Simulation summary

gaseous SnCl2(NCMe), name: (acetonitrile)dichlorotin / binary-encounter-Bethe (BEB) theory on G0W0 levels//ωB97X-D3(BJ) (remark: not checked against measurements) / electron energy at the peak of the ionization cross section 66 eV